Relaxed structures from a DFT study of the gas-phase protolysis Cu(iPr-amd) + CH3CH(CH3)OH → Cu(CH3CH(CH3)O) + HiPr-amd; HiPr-amd: N,N'-diisopropylacetamidine, iPr-amd: N,N'-diisopropylacetamidinate

They can include metastable forms and fragments. Learned potentials proposed many of the starting structures.

The products' complex (11 C, 1 Cu, 25 H, 2 N and 1 O atoms, singlet), relaxed in ωB97X-D3(BJ):
40
pbc="F F F"
Cu -0.73 -0.217 -0.064
C 2.906 2.093 0.024
H 3.462 1.593 -0.78
H 2.61 3.09 -0.335
H 3.585 2.225 0.877
C 1.687 1.283 0.419
N 0.762 0.932 -0.414
C 0.868 1.294 -1.839
H 1.65 2.055 -1.984
C -0.455 1.898 -2.308
H -1.271 1.162 -2.217
H -0.383 2.208 -3.363
H -0.722 2.776 -1.701
C 1.244 0.053 -2.648
H 1.324 0.294 -3.719
H 0.476 -0.727 -2.522
H 2.206 -0.363 -2.309
N 1.663 0.945 1.732
C 0.609 0.241 2.467
H 0.289 -0.619 1.854
C 1.213 -0.303 3.758
H 1.576 0.519 4.401
H 0.451 -0.857 4.325
H 2.053 -0.984 3.55
C -0.598 1.141 2.728
H -0.977 1.576 1.791
H -1.417 0.556 3.172
H -0.327 1.962 3.413
C -1.545 -3.377 -0.6
H -1.928 -4.23 -1.188
H -1.213 -3.748 0.383
H -0.663 -2.964 -1.123
C -2.598 -2.277 -0.416
H -3.482 -2.747 0.072
C -3.065 -1.746 -1.777
H -3.801 -0.94 -1.633
H -3.521 -2.535 -2.4
H -2.204 -1.328 -2.331
O -2.14 -1.255 0.413
H 2.406 1.325 2.292

The reactants' complex (11 C, 1 Cu, 25 H, 2 N and 1 O atoms, singlet), relaxed in ωB97X-D3(BJ):
40
pbc="F F F"
Cu 0.685 1.574 0.701
C -0.796 -2.169 1.649
H -0.707 -3.062 1.023
H -0.359 -2.395 2.633
H -1.866 -1.969 1.802
C -0.112 -0.954 1.041
N 0.582 -1.023 -0.08
C 0.769 -2.274 -0.809
H 0.867 -3.129 -0.115
C -0.407 -2.549 -1.754
H -1.356 -2.624 -1.2
H -0.262 -3.485 -2.319
H -0.508 -1.723 -2.477
C 2.081 -2.192 -1.591
H 2.923 -1.98 -0.915
H 2.284 -3.135 -2.124
H 2.04 -1.383 -2.339
N -0.205 0.219 1.688
C -1.044 0.411 2.861
H -1.113 -0.52 3.451
C -0.399 1.466 3.758
H -0.999 1.648 4.664
H -0.309 2.42 3.21
H 0.612 1.152 4.06
C -2.462 0.834 2.458
H -3.107 0.987 3.339
H -2.419 1.778 1.89
H -2.935 0.079 1.811
C -0.538 1.7 -2.158
H -0.848 2.444 -1.404
H -0.991 1.981 -3.122
H -0.935 0.72 -1.853
C 0.984 1.66 -2.263
H 1.269 0.938 -3.052
C 1.582 3.016 -2.599
H 2.678 2.951 -2.662
H 1.323 3.748 -1.814
H 1.194 3.391 -3.559
O 1.574 1.21 -1.039
H 1.229 0.24 -0.789
